First-principles data

[MS1] Sr2Au2Al (Fdd2): density of states N(E) averaged over approximately E_F ± 0.2 eV = 0.620 states/eV per atom